Simulation summary

The (110) surface of anatase HfO2 (I41/amd) (7.0 Å film) was studied in DFT-LDA, where its electron affinity equals 2.85 eV. In the lab, HfO2 (phase not stated) shows an electron affinity of 2.5 eV.
Within revPBE, the cubic Cs2GeCl6(1 1 1) surface (Fm-3m) (17.7 Å film) is found to have an electron affinity of 4.23 eV.
Within r2SCAN+rVV10, a sheet of 1T-SnSe2 (P-3m1) (1 layer) is found to have an electron affinity of 5.27 eV. Measurements on SnSe2 (P-3m1) find an electron affinity of 5.18 eV (n-type).
the monoclinic Bi3SbSe3Te3(0 1 0) surface (Cm) (8.5 Å film) was studied in SCAN, where its electron affinity equals 4.16 eV.